DFT results

UGa3 [Pm-3m]; r²SCAN; electronic density of states N(E_F) with SO coupling: 0.46 per eV per atom